DFT results

Ga adatom on a free-standing 1T-ZrS2 monolayer containing a single top-layer S vacancy
functional: r2SCAN+rVV10
remark: this method missed its lab check
penetration transition-state energy vs. free atom: -0.21 eV
formation energy of the pass-through transition state, referenced to bulk Ga: 2.82 eV
energy of the penetration transition state referenced to the adatom on the pristine sheet: 2.26 eV

isolated Ir atom on substrate-free 1T-PtSe2 single layer with a cross-layer Se vacancy pair on nearest-neighbour top and bottom sites
functional: r2SCAN+rVV10
remark: this method missed its lab check
penetration transition-state energy vs. free atom: -4.68 eV
formation energy of the pass-through transition state, referenced to bulk Ir: 2.91 eV
energy of the penetration transition state referenced to the adatom on the pristine sheet: -0.85 eV

isolated Ta atom on substrate-free 1T-ZrS2 single layer with a cross-layer S vacancy pair on nearest-neighbour top and bottom sites
functional: rev-vdW-DF2 on r2SCAN+rVV10 geometries
remark: the same calculation in r2SCAN+rVV10 missed its lab check; includes a lasting relaxation of the sheet; the empty opening is metastable
penetration transition-state energy vs. free atom: -5.08 eV
energy of the penetration transition state referenced to the adatom on the pristine sheet: 1.01 eV

one Na atom on free-standing monolayer 1H-MoTe2 with O in place of one Te of the upper face
functional: rev-vdW-DF2 on r2SCAN+rVV10 geometries
remark: the same calculation in r2SCAN+rVV10 missed its lab check; a lower path may be missing
penetration transition-state energy vs. free atom: 2.65 eV
energy of the penetration transition state referenced to the adatom on the pristine sheet: 3.48 eV